compound & system & theory & result \\
\hline
gas-phase reaction GeH3(iBu) → GeH4 + Me2C=CH2 & - & PBE0-D3(BJ) & size of the imaginary frequency along the reaction coordinate at the transition state 1086 1/cm; R_TS(C-H) for bond breaking 1.820 angstrom; R_TS(Ge-C) for bond breaking 2.264 angstrom; forming Ge-H bond length in the transition state 1.738 angstrom \\
the gas-phase reaction SiH3(NSi2H6) + H2O → SiH3(OH) + disilazane & NSi2H6: disilylamido & PBE0-D3(BJ) & size of the imaginary frequency along the reaction coordinate at the transition state 1094 1/cm; R_TS(O-H) for bond breaking 1.280 angstrom; R_TS(Si-N) for bond breaking 1.924 angstrom; forming N-H bond length in the transition state 1.213 angstrom; forming Si-O bond length in the transition state 1.957 angstrom \\
gas-phase reaction Hf(MeCp)2Me(OMe) → Hf(MeCp)2HMe + HCHO & - & PBE0-D3(BJ) & size of the imaginary frequency along the reaction coordinate at the transition state 149 1/cm; R_TS(C-H) for bond breaking 1.782 angstrom; R_TS(Hf-O) for bond breaking 3.100 angstrom; forming Hf-H bond length in the transition state 1.897 angstrom \\
gas-phase reaction GeH3Me → GeH2 + CH4 & - & PBE0-D3(BJ) & size of the imaginary frequency along the reaction coordinate at the transition state 1206 1/cm; R_TS(Ge-H) for bond breaking 1.540 angstrom; R_TS(Ge-C) for bond breaking 2.308 angstrom; forming C-H bond length in the transition state 1.632 angstrom \\
gas-phase reaction TeH(NEt2) → TeH(NHEt) + C2H4 & - & PBE0-D3(BJ) & size of the imaginary frequency along the reaction coordinate at the transition state 1370 1/cm; R_TS(C-H) for bond breaking 1.640 angstrom; R_TS(N-C) for bond breaking 1.538 angstrom; forming N-H bond length in the transition state 1.172 angstrom \\
the gas-phase reaction Mo(Me-amd)3 + H2 → MoH(Me-amd)2 + HMe-amd & Me-amd: N,N'-dimethylacetamidinato & PBE0-D3(BJ) & size of the imaginary frequency along the reaction coordinate at the transition state 1084 1/cm; H···H separation in the TS geometry for the bond undergoing cleavage 1.011 angstrom; R_TS(Mo-N) for bond breaking 2.218 angstrom; forming N-H bond length in the transition state 1.379 angstrom; forming Mo-H bond length in the transition state 1.903 angstrom \\
gas-phase reaction SiMe3(NC4H8) + HF → SiMe3F + pyrrolidine & NC4H8: pyrrolidino & PBE0-D3(BJ) & size of the imaginary frequency along the reaction coordinate at the transition state 236 1/cm; R_TS(F-H) for bond breaking 1.403 angstrom; R_TS(Si-N) for bond breaking 1.880 angstrom; forming N-H bond length in the transition state 1.086 angstrom; forming Si-F bond length in the transition state 2.244 angstrom \\
gas-phase reaction Ge(OEt)2 → Ge(OH)(OEt) + C2H4 & - & PBE0-D3(BJ) & size of the imaginary frequency along the reaction coordinate at the transition state 1852 1/cm; R_TS(C-H) for bond breaking 1.354 angstrom; R_TS(O-C) for bond breaking 1.938 angstrom; forming O-H bond length in the transition state 1.303 angstrom \\
the gas-phase reaction SbEt3 + HF → SbEt2F + C2H6 & - & PBE0-D3(BJ) & size of the imaginary frequency along the reaction coordinate at the transition state 1011 1/cm; R_TS(F-H) for bond breaking 1.275 angstrom; R_TS(Sb-C) for bond breaking 2.518 angstrom; forming C-H bond length in the transition state 1.293 angstrom; forming Sb-F bond length in the transition state 2.342 angstrom \\
the gas-phase reaction Sc(NEtMe)3 + NH3 → Sc(NH2)(NEtMe)2 + HNEtMe & - & PBE0-D3(BJ) & size of the imaginary frequency along the reaction coordinate at the transition state 1272 1/cm; R_TS(N-H) for bond breaking 1.276 angstrom; R_TS(Sc-N) for bond breaking 2.174 angstrom; forming N-H bond length in the transition state 1.359 angstrom; forming Sc-N bond length in the transition state 2.214 angstrom \\
gas-phase reaction SiH3(CH2SiMe3) → SiH2 + SiMe4 & - & PBE0-D3(BJ) & size of the imaginary frequency along the reaction coordinate at the transition state 1150 1/cm; R_TS(Si-H) for bond breaking 1.522 angstrom; R_TS(Si-C) for bond breaking 2.211 angstrom; forming C-H bond length in the transition state 1.479 angstrom \\
the gas-phase reaction ZrCl3(NEtMe) → ZrCl3(NHMe) + C2H4 & - & PBE0-D3(BJ) & size of the imaginary frequency along the reaction coordinate at the transition state 1728 1/cm; R_TS(C-H) for bond breaking 1.294 angstrom; R_TS(N-C) for bond breaking 2.265 angstrom; forming N-H bond length in the transition state 1.522 angstrom \\
gas-phase reaction Rh(allyl)(CO)2 + NH3 → Rh(NH2)(CO)2 + propene & - & PBE0-D3(BJ) & size of the imaginary frequency along the reaction coordinate at the transition state 784 1/cm; R_TS(N-H) for bond breaking 1.477 angstrom; R_TS(Rh-C) for bond breaking 3.474 angstrom; forming C-H bond length in the transition state 1.251 angstrom; forming Rh-N bond length in the transition state 2.055 angstrom \\
gas-phase reaction GeMe3(O2CH) → GeHMe3 + CO2 & - & PBE0-D3(BJ) & size of the imaginary frequency along the reaction coordinate at the transition state 426 1/cm; R_TS(C-H) for bond breaking 1.271 angstrom; R_TS(Ge-O) for bond breaking 2.330 angstrom; forming Ge-H bond length in the transition state 1.842 angstrom \\
gas-phase reaction AlH3 → AlH + H2 & - & PBE0-D3(BJ) & size of the imaginary frequency along the reaction coordinate at the transition state 1209 1/cm; shortest Al-H distance in the transition state (breaking bond) 1.582 Å; longest Al-H distance in the transition state (breaking bond) 1.779 Å; H-H distance of the forming bond at the TS 1.461 angstrom \\
gas-phase reaction ZnH(NEt2) → Zn + HNEt2 & - & PBE0-D3(BJ) & size of the imaginary frequency along the reaction coordinate at the transition state 1106 1/cm; R_TS(Zn-H) for bond breaking 1.635 angstrom; R_TS(Zn-N) for bond breaking 2.051 angstrom; forming N-H bond length in the transition state 1.800 angstrom \\